Calculated properties

Task: estimate the r2SCAN+rVV10 result for the etch step (*Si)2(*SiF)Si• + FNO(g) → (*Si)2(*SiF)SiF + NO(g) (the dangling bond taking F from FNO) on Si(100)-2×1 with the dangling bond of every dimer atom saturated by one F (1.18 nm² surface cell) (remark: other bonds change too).
Answer: ZPE contribution to the overall reaction energy (reactants and products both separated) 0.00 eV